{"compound": "Ba₃MgZn₂Cu₆", "space_group": "C2/m", "method": "HSEsol", "remark": "doubtful: it includes the strain energy of another functional's geometry", "energy of mixing from BaMgCu2 and BaZnCu2 in the R-3m structure [meV/atom]": 5.517}